DFT results

1. trigonal W3MoTe4Se4 (P3m1): r2SCAN+rVV10 distance between the nearest molybdenum and selenium atoms 2.55 Å, distance between the nearest tungsten and selenium atoms 2.56 Å, distance between the nearest tungsten and tellurium atoms 2.70 Å